Simulation summary

monoclinic HfO2, substitutional titanium on the hafnium site complexed with substitutional aluminum on the hafnium site, charge 0, spin 1/2, about C1 symmetry, nucleus: O with 1 Al at 1.85 Å and 2 Hf at 2.03 to 2.13 Å, 2.68 Å from the atom with the most spin / DD-PBE0 on HSE06 geometries (remark: a lower, rearranged state exists) / ¹⁷O isotropic hyperfine coupling constant -6.16 MHz / axial component of the ¹⁷O hyperfine tensor, (A∥ − A_iso)/2 -5.75 MHz / ¹⁷O quadrupolar coupling constant CQ -1.08 MHz / net unpaired spin inside the atomic Voronoi polyhedron 0.031 electrons